Calculated properties

formula & symmetry & system & functional & remark & Seebeck coefficient α for a doping density of 1e+18/cm³ at 600 K [μV K⁻¹] & Seebeck coefficient α for a doping density of 1e+19/cm³ at 600 K [μV K⁻¹] & Seebeck coefficient α for a doping density of 1e+20/cm³ at 600 K [μV K⁻¹] & Seebeck coefficient α for a doping density of 1e+21/cm³ at 600 K [μV K⁻¹] \\
\hline
IrPTe & P2₁3 & positive charge carriers (holes) & r²SCAN + SOC & The undoped crystal's own electrons and holes change the coefficient by 10 μV/K or more up to 10¹⁸ per cm³ at 900 K, and the second set's often at heavier doping and lower temperature too. Those values hang on the gap, and on giving electrons and holes the same relaxation time. r2SCAN usually makes a gap too narrow. HSE06 gives these bands a gap of 1.45 eV & 635 & 437 & 247 & 94 \\